Simulation summary

- ordered CdSe₀.₂₅S₀.₇₅ (Pmn2₁), Cl_S defect: derived from HSE06, and from a hydrogen-like model (on r2SCAN's band mass), and from the study of a defect (r2SCAN, against HSE06's band edges) formation energy of the ionised donor at the conduction-band bottom 0.73 eV
- Ag₁₂Ti₅SnS₁₈ (P3), Cl_S defect: derived from HSE06, and from the study of a defect (r2SCAN+rVV10, against HSE06's band edges) formation energy of the ionised donor at the conduction-band bottom 0.93 eV
- Ba3SrC6 (P21), N on C's site: derived from HSE06, and from a hydrogen-like model (on r2SCAN+rVV10's band mass), and from the study of a defect (r2SCAN+rVV10, against HSE06's band edges) formation energy of the ionised donor at the conduction-band bottom 0.41 eV
- CdInAlGeP₄ (I-4), Si_Al defect: derived from HSE06, and from a hydrogen-like model (on r2SCAN's band mass), and from the study of a defect (r2SCAN, against HSE06's band edges) formation energy of the ionised donor at the conduction-band bottom 0.89 eV